Within HSE06, an O vacancy with 2 N in place of 2 O beside it near the interface of amorphous Al2O3 on amorphous InGa3Zn2O8 (0.3 Å into the amorphous InGa3Zn2O8 from interface 1) (remark: one site in one model; shallow levels aren't counted; the defect moves or rebonds away from this site; includes a wider rearrangement of the stack) is found to have a stable charge with the Fermi level at the VBM of amorphous InGa3Zn2O8 of 4 e and a stable charge with the Fermi level at the CBM of amorphous InGa3Zn2O8 of 0.00 e.
O vacancy in the vicinity of the a-InGa3Zn2O8/a-HfO2 interface (1.4 Å into the amorphous InGa3Zn2O8 from interface 1) was studied in HISS (remark: one site in one model; shallow levels aren't counted; includes a wider rearrangement of the stack; a lower structure may be missing), where its stable charge with the Fermi level at the VBM of amorphous InGa3Zn2O8 equals 2 e and its stable charge with the Fermi level at the CBM of amorphous InGa3Zn2O8 equals 0.00 e.